First-principles data

chd adsorbed on Rh(111) precovered with 2.5 Me-amd per nm², 1.57 nm² cell, Me-amd: N,N'-dimethylacetamidinate, chd: 1,3-cyclohexadiene by rev-vdW-DF2 (remark: this method missed its lab check on clean surfaces; the clean surface's cell may differ in width) → change in adsorption energy from the clean surface (positive if weaker) 0.68 eV
Si2Cl6 adsorbed on Si-terminated CoSi2(111) precovered with 2.7 Me-amd per nm², 1.49 nm² cell, Me-amd: N,N'-dimethylacetamidinate by r2SCAN+rVV10//rev-vdW-DF2 (remark: the same calculation in rev-vdW-DF2 missed its lab check on clean surfaces; the layer has a lower arrangement that the search missed; the clean surface's cell may differ in width) → change in adsorption energy from the clean surface (positive if weaker) -0.11 eV
Al(CH3)2Cl adsorbed on Al-terminated γ-TiAl(110) precovered with 4.4 N(CH3)2 per nm², A = 1.37 nm² by r2SCAN+rVV10//rev-vdW-DF2 (remark: the same calculation in rev-vdW-DF2 missed its lab check on clean surfaces; the slab's lower magnetic state isn't used; it binds differently on the clean surface) → change in adsorption energy from the clean surface (positive if weaker) 0.92 eV
HCOOH adsorbed on Ru(0001) precovered with 1.3 hfac per nm², 1.59 nm² cell, hfac: hexafluoroacetylacetonate by r2SCAN+rVV10//rev-vdW-DF2 (remark: the same calculation in rev-vdW-DF2 missed its lab check on clean surfaces; an adsorbed state may be short-lived; the clean surface's cell may differ in width) → change in adsorption energy from the clean surface (positive if weaker) -0.32 eV
H₂ on Al/Ir-terminated IrAl(110) with 7.8 preadsorbed Cl atoms/nm², A = 1.02 nm² by optB88-vdW//rev-vdW-DF2 (remark: the same calculation in rev-vdW-DF2 missed its lab check on clean surfaces; it may split as it lands) → change in adsorption energy from the clean surface (positive if weaker) -0.01 eV
NbI₅ on NbSi₂(10-12) with Si termination and an I precoverage of 5.2 per nm², A = 1.53 nm² by rev-vdW-DF2 (remark: this method missed its lab check on clean surfaces; it may split as it lands; an adsorbed state may be short-lived; it binds differently on the clean surface) → change in adsorption energy from the clean surface (positive if weaker) 2.46 eV
SiH₃SiHSiH₃ adsorbate on delta-Ni₂Si(100) indexed with b < a < c, Ni termination, precovered with PF₃ at 2.9 nm⁻², A = 1.05 nm² by r2SCAN+rVV10//rev-vdW-DF2 (remark: the same calculation in rev-vdW-DF2 missed its lab check on clean surfaces; the layer rearranges into a higher form than its reference, and a lower one may exist; an adsorbate has partly split; a bond is so stretched that an adsorbate may be little more than its pieces; an adsorbed state may be short-lived) → change in adsorption energy from the clean surface (positive if weaker) 1.02 eV
SiH₃ adsorbed on Co/Si-terminated CoSi(100) precovered with 1.9 ethylcyclopentadienyl groups per square nanometre, A = 1.56 nm² by rev-vdW-DF2 (remark: this method missed its lab check on clean surfaces; the clean surface's cell may differ in width) → change in adsorption energy from the clean surface (positive if weaker) -0.11 eV
Mo(C5H7O2)3 adsorbed on B-modified Mo(110) (24.0 B adatoms per nm²), 1.75 nm² cell, acac: acetylacetonate by rev-vdW-DF2 (remark: this method missed its lab check on clean surfaces; the search may have missed a lower arrangement of the layer; it binds differently on the clean surface) → change in adsorption energy from the clean surface (positive if weaker) 4.59 eV
IrCl(CO)3 adsorbed on Ir(111) precovered with 5.8 CO per nm², 1.03 nm² cell by r2SCAN+rVV10//rev-vdW-DF2 (remark: the same calculation in rev-vdW-DF2 missed its lab check on clean surfaces; the layer rearranges into a higher form than its reference, and a lower one may exist; it may split as it lands) → change in adsorption energy from the clean surface (positive if weaker) 0.86 eV
Al(CH3)2Cl adsorbed on Al-terminated RuAl(100) precovered with 2.5 Me-amd per nm², 1.61 nm² cell, Me-amd: N,N'-dimethylacetamidinate by RPBE//rev-vdW-DF2 (remark: the same calculation in rev-vdW-DF2 missed its lab check on clean surfaces; the clean surface's cell may differ in width) → change in adsorption energy from the clean surface (positive if weaker) 1.52 eV
SiH3Cl adsorbed on Ru/Si-terminated CsCl-type RuSi(110) precovered with 14.4 Si per nm², 0.97 nm² cell by r2SCAN+rVV10//rev-vdW-DF2 (remark: the same calculation in rev-vdW-DF2 missed its lab check on clean surfaces; an adsorbed state may be short-lived; it may split as it lands; it binds differently on the clean surface) → change in adsorption energy from the clean surface (positive if weaker) 1.58 eV
Ni(dmap)2 adsorbed on Al/Ni-terminated NiAl(110) precovered with 7.3 CH3 per nm², 1.64 nm² cell, dmap: 1-dimethylamino-2-propoxide by optB88-vdW//rev-vdW-DF2 (remark: the same calculation in rev-vdW-DF2 missed its lab check on clean surfaces; it binds differently on the clean surface) → change in adsorption energy from the clean surface (positive if weaker) 1.26 eV
SiH3Cl adsorbed on Si-terminated MnP-type RhSi(011) (axes b < a < c) precovered with 15.2 F per nm², 1.58 nm² cell by r2SCAN+rVV10//rev-vdW-DF2 (remark: the same calculation in rev-vdW-DF2 missed its lab check on clean surfaces; the surface itself rearranges; the layer rearranges into a lower form than its reference; an adsorbed state may be short-lived; the layer has a lower arrangement that the search missed; may include a further rebuilding of the surface; the layer is metastable; the clean surface was searched harder than the layer; it binds differently on the clean surface) → change in adsorption energy from the clean surface (positive if weaker) 0.40 eV
AlH3(N(CH3)3) adsorbed on Al-terminated Al3Ti(110) precovered with 15.0 F per nm², A = 1.4 nm² by RPBE//rev-vdW-DF2 (remark: the same calculation in rev-vdW-DF2 missed its lab check on clean surfaces; the surface itself rearranges; the layer rearranges into a lower form than its reference; an adsorbed state may be short-lived; it may split as it lands; may include a further rebuilding of the surface; it binds differently on the clean surface) → change in adsorption energy from the clean surface (positive if weaker) 0.41 eV
SiH₃N(CH₃)₂ adsorbed on the Cl-precovered (8.1 nm⁻²), Si-terminated (112) surface of tetragonal MoSi₂, A = 1.24 nm² by rev-vdW-DF2 (remark: this method missed its lab check on clean surfaces; the surface itself rearranges; the layer has a lower arrangement that the search missed; may include a further rebuilding of the surface; it binds differently on the clean surface) → change in adsorption energy from the clean surface (positive if weaker) 0.76 eV
adsorbed Al(C₂H₅)₃ on the aluminum-terminated (110) surface of Al₃Ta already bearing 7.2 CH₃ per square nanometer, A = 1.4 nm² by r2SCAN+rVV10//rev-vdW-DF2 (remark: the same calculation in rev-vdW-DF2 missed its lab check on clean surfaces; it may split as it lands; an adsorbed state may be short-lived; the layer has a lower arrangement that the search missed; it binds differently on the clean surface) → change in adsorption energy from the clean surface (positive if weaker) 0.82 eV
Ni(CO)₄ on Ni/Si-terminated NiSi(111) with 5.2 preadsorbed Cl atoms/nm², A = 1.16 nm² by RPBE//rev-vdW-DF2 (remark: the same calculation in rev-vdW-DF2 missed its lab check on clean surfaces; an adsorbed state may be short-lived; it binds differently on the clean surface) → change in adsorption energy from the clean surface (positive if weaker) -0.27 eV
SiH2Cl2 adsorbed on Si-terminated PtSi(011) (axes b < a < c) precovered with 17.7 Pt per nm², 1.58 nm² cell by rev-vdW-DF2 (remark: this method missed its lab check on clean surfaces; an adsorbed state may be short-lived; it may split as it lands; it binds differently on the clean surface) → change in adsorption energy from the clean surface (positive if weaker) -0.28 eV
AlH(CH₃)₂ on Al/Sc-terminated Al₃Sc(111) with 8.6 preadsorbed Br atoms/nm², A = 1.16 nm² by RPBE//rev-vdW-DF2 (remark: the same calculation in rev-vdW-DF2 missed its lab check on clean surfaces; an adsorbed state may be short-lived; it binds differently on the clean surface) → change in adsorption energy from the clean surface (positive if weaker) 1.25 eV